formula; space group; system; theory; remark; Seebeck coefficient at 300 K (doping 1e+18 per cm³) [μV/K]; Seebeck coefficient at 300 K (doping 1e+19 per cm³) [μV/K]; Seebeck coefficient at 300 K (doping 1e+20 per cm³) [μV/K]; Seebeck coefficient at 300 K (doping 1e+21 per cm³) [μV/K]
cubic carnegieite NaAlSiO₄; -; mobile holes (h⁺); HSE06 with spin–orbit coupling; The holes are so heavy that they may hop rather than move in bands, which the calculation assumes; 827; 628; 430; 234
LiMgPO4; Pnma; holes; HSE06 with spin–orbit coupling; -; 640; 442; 250; 103
half-Heusler TiIrAs; F-43m; holes; HSE06 with spin–orbit coupling; -; 526; 330; 153; 55
orthorhombic Li₂UO₄; Pnma; mobile holes (h⁺); r2SCAN with spin–orbit coupling; -; 733; 534; 336; 140